DFT results

When LiMn3(HSeO3)6(SeO3)2 in R-3, #148 (at 300 K) is calculated with r²SCAN+U, the frequency below which heat is carried (90%) is 174 cm-1.
When Ca3Al2Ge3O12 garnet (at 600 K) is calculated with r2SCAN, the frequency below which heat is carried (50%) is 62 cm-1 and the frequency below which heat is carried (90%) is 159 cm-1.
When ScNb3(PO4)6 in R3, #146 (at 300 K) is calculated with r2SCAN, the frequency below which heat is carried (90%) is 255 cm-1.
We ran r2SCAN on moganite-type AlPO4 (at 300 K) and found that its frequency below which heat is carried (50%) is 62 cm-1 and its frequency below which heat is carried (90%) is 234 cm-1.